Simulation summary

(111)-oriented SrZrO3/BaZrO3 perovskite superlattice, 3 and 1 cation planes in turn, stress-free, space group P21, pseudocubic axes a ≤ b ≤ c | PBEsol on r²SCAN+rVV10 geometries (remark: not checked against measurements) | average Born effective charge of Zr along the a axis: 5.98 e | avg. Zr Born effective charge (BEC, bb component): 5.97 e | mean zirconium Born dynamical charge along c: 5.97 e | average Born effective charge of O along the a axis: -2.83 e | avg. O Born effective charge (BEC, bb component): -2.85 e | mean oxygen Born dynamical charge along c: -2.85 e